First-principles data

Formula; Symmetry; Case; Functional; Remark; Result
monoclinic RbCl2F(010) slab; Cm; 9.2 Å film; GAM; -; theoretical band gap Eg 2.77 eV
tetragonal RaSr2F6; I4/mmm; neutral hydrogen in an interstitial position (H_i), 36-atom cell; GGA-PBEsol; -; "cell spin magnetic moment 1 μ_B; maximum site-projected spin moment 0.807 μ_B"
orthorhombic Ti2Co3NiAl10; Amm2; -; rVV10; doubtful: it includes the strain energy of another functional's geometry; formation energy per atom -0.50 eV/atom
rock-salt CrN; Fm-3m; (001) surface, 6.1 Å film; LDA; "not the ground state; doubtful: it includes the strain energy of another functional's geometry"; surface energy γ 1.73 J/m2
trigonal ordered In0.5Al1.5NP(11-20) slab; P3m1; 3.5 Å film; r²SCAN; -; ionization potential 5.79 eV
tetragonal Nb5IrRh4(101) slab; P4/mmm; 5.6 Å film; PET-OMAD-S (machine-learned potential); -; surface energy γ 2.59 J/m2
rhombohedral CrIr2Pd(11-20) slab; R-3m; 13.4 Å film; HSE; -; theoretical band gap Eg 0.00 eV
Pd4Au4Ag; -; slab model of the (100) surface, about 8 Å thick (on the ordered crystal's own axes); GGA-PBEsol; -; "lattice parameter along the a axis 3.994 angstrom; lattice parameter b 8.439 angstrom; ⟨dNN⟩ 2.747 angstrom; geometric thickness (center to center of the outermost atoms) 6.988 angstrom"
orthorhombic Sr2Ga3; Fdd2; -; GGA-PBEsol; -; Debye temperature from elastic constants 243.2 K
Pt2Ni5Ga2; C2/m; (110) surface, 13.5 Å film; BEEF-vdW; -; E_vac − EF 5.14 eV
rhombohedral RhPt3(11-20) slab; R-3m; 8.2 Å film; r²SCAN; -; average DOS within approximately ±0.2 eV of the Fermi level 1.792 states/eV per atom
monoclinic W2NiP3(100) slab; C2/m; 18.2 Å film; mBEEF; doubtful: it includes the strain energy of another functional's geometry; surface energy γ 1.92 J/m2
trigonal ordered Hf0.5Zr0.5SeTe; P-3m1; neutral tellurium-on-selenium antisite defect (Te_Se) (next to 3 Hf), 48-atom cell, from the pure elements; optB88-vdW; doubtful: it includes the strain energy of another functional's geometry; ΔEf 0.88 eV
rhombohedral Ag2CuAl2; R-3m; -; EV93; -; average DOS within approximately ±0.2 eV of the Fermi level 0.301 states/eV per atom
tetragonal ordered W0.8Mo0.2; I4/m; lead replacing molybdenum (Pb_Mo), 1 in 5; r²SCAN; -; "lattice parameter along the a axis 7.116 angstrom; lattice parameter c 3.182 angstrom; ⟨dNN⟩ (dopant site, 8-fold coordination) 2.834 angstrom; per-atom volume change ΔV/V0 1.598 %"
MgZn5Se6; P-62m; -; r²SCAN; -; V/N 23.1 Å³/atom
orthorhombic MnAl2Ge; Cmcm; -; r²SCAN; -; magnetization M 0.20 Bohr magnetons per atom
cubic antiperovskite Fe3ZnC; -; gold replacing zinc (Au_Zn), 1 in 8; GGA-PBEsol; doubtful; cell spin magnetic moment 33.55 μ_B
hexagonal MgB2; -; -; HSE; -; average DOS within approximately ±0.4 eV of the Fermi level 0.179 states/eV per atom
InMnF3; Ama2; -; TASK; not the ground state; magnetization M 1.00 Bohr magnetons per atom
cubic MgIrCoAl(110) slab; F-43m; 8.4 Å film; HSE; -; magnetization M 0.41 Bohr magnetons per atom
monoclinic Y3Ir2Ga9; C2/m; neutral oxygen in an interstitial position (O_i), 28-atom cell; r²SCAN; -; displacement d_max of the most displaced host atom 0.301 angstrom
orthorhombic GeCu2O4; Fddd; molybdenum replacing germanium (Mo_Ge), 1 in 4; r²SCAN; doubtful; substitutional energy -0.67 eV
rhombohedral InS; R-3m; freestanding sheet, 4 layers; rVV10; -; E_vac − E_CBM 5.35 eV